According to r²SCAN, VMoNi4 (space group Pmmm, No. 47) ((1+1) SL) has a mean Mo–neighbor distance (12 nearest neighbors) of 2.561 angstrom.

According to r²SCAN, MoWPt4 (space group Pmmm) (1 + 1 superlattice) has a mean Mo–neighbor distance (12 nearest neighbors) of 2.776 angstrom.